Simulation summary

B3LYP gives ordered Si0.125Ge0.875 (P-43m) (remark: doubtful: it includes the strain energy of another functional's geometry) a mixing enthalpy (reference states: Ge and Si, both in space group Fd-3m) of 9.291 meV per atom.